HSE06-D3(BJ)//r²SCAN+rVV10 with a ωB97M-V cluster correction predicts that the etch step (*C)2(*CH)CH + OH(g) → (*C)2(*CH)C• + H2O(g) (OH• taking H) on hydrogen-terminated diamond(100) (2×1), a single H on every dimer atom (1.01 nm² cell) (remark: not checked against measurements) has an adsorption energy before reaction (negative if bound) of -0.13 eV, a reaction energy ΔE = E(separated products) − E(separated reactants) of -0.55 eV, a final-state energy before desorption, relative to the separated reactants of -0.84 eV and a desorption energy (E_des) of the gas-phase product of 0.29 eV.

rev-vdW-DF2//r²SCAN+rVV10 predicts that the reaction N-H* + SiBr4 → N-SiBr3* + HBr (first ligand exchange) on β-Si3N4(0001) with respective NH2 and NH surface densities of 6.0 and 6.0 nm⁻² (1.50 nm² cell) (remark: not checked against measurements) has a reactant adsorption energy (negative if bound) of -0.40 eV, a reaction energy after byproduct desorption, relative to the separated reactants of -0.34 eV and a reaction energy ΔE from non-interacting reactants to adsorbed products, desorption not included of -0.19 eV.

RPBE//r²SCAN+rVV10 gives the etch step Cl(g) → Cl (on its neighbour Si), with none of the surface's bonds parted (the first reaction of Cl• near the Ge-Si back bond of (*Si)2(*SiCl)GeCl) on Si0.5Ge0.5(100) 2×1 with a single Cl bonded to each dimer atom (near the site: one Si atom starts bonded to Si at 2.35, Ge at 2.38, Ge at 2.40, Ge at 2.40 Å, 1.22 nm² cell) (remark: not checked against measurements; one random arrangement of the alloy; without the halogen atom's spin-orbit coupling) an adsorption energy before reaction (negative if bound) of -0.15 eV.

RPBE//r²SCAN+rVV10 predicts that the reaction OH* + MeOH → OMe* + H2O (surface group's replacement) on hydroxylated wurtzite ZnO(0001), OH_br density = 5.6 nm⁻² (br = bridging) (1.08 nm² cell) (remark: not checked against measurements; the polar slab has an unscreened field) has an adsorption energy before reaction (negative if bound) of -0.25 eV and a best-site reaction energy including product desorption, from separated reactants to separated products (best of the sites found) of 0.05 eV.